Simulation summary

BaSi2O5(100) [Pnma] with a MoB2(10-14) [R-3m] overlayer by r²SCAN+rVV10 -> shortest nearest-neighbour distance across the interface 2.14 Å, interface dipole (ID) 2.70 eV
ZnSTe (Te content 31.25%)/ZnCdS (Zn content 37.5%) heterojunction grown on GaAs(001) by HSE06+SOC -> conduction band offset E_c(second layer) − E_c(first layer) -0.605 eV, valence band offset E_v(first layer) − E_v(second layer) 1.002 eV, computed band gap E_g of the first layer 2.033 eV, computed band gap E_g of the second layer 2.430 eV
ZrO2(111) [Fm-3m] with a GaN(10-10) [P63mc] overlayer by r²SCAN+rVV10 -> separation work 1.59 J/m², shortest nearest-neighbour distance across the interface 1.93 Å, interface dipole (ID) 0.27 eV
crystalline AlW/amorphous ZrO2 interface, with 7 O/nm² at the interface by DFT-r2SCAN (remark: a learned potential made the glass; this method failed its lab check) -> WF_eff 3.991 eV
Ba2MgWO6(110) [Fm-3m]/SiGe(110) [F-43m] interface by r²SCAN+rVV10 with HSE06 band edges -> valence band offset E_v(film) − E_v(substrate) -3.91 eV, conduction band offset E_c(film) − E_c(substrate) -0.63 eV
CuGaTe2(110) [I-42d] with an InGaAs2(100) [P-4m2] [zincblende (110)] overlayer by r²SCAN+rVV10 -> separation work 1.23 J/m², smallest atom-to-atom distance between the two slabs 2.34 Å, interfacial dipole step Δ_dip 0.11 eV
HfS2(0001) [P-3m1] with an YPt2(111) [Fd-3m] overlayer by r²SCAN+rVV10 -> shortest nearest-neighbour distance across the interface 2.33 Å, interface dipole (ID) -1.44 eV
Zr2Rh/AlN(0001) interface by r²SCAN with HSE06 band edges (remark: this method failed its lab check) -> electron Schottky barrier 2.86 eV, hole Schottky barrier 2.74 eV